First-principles data

LaBrI2 (P2_1/m), (001) surface, film 7.5 angstroms in thickness by GW (G0W0@r2SCAN) -> calculated min. direct gap 5.685 eV
15R-SiC (R3m), S-on-C substitution (site 2 of 5), substituted fraction x = 1/35 by LDA (remark: doubtful: it includes the strain energy of another functional's geometry) -> ΔE_sub 3.11 eV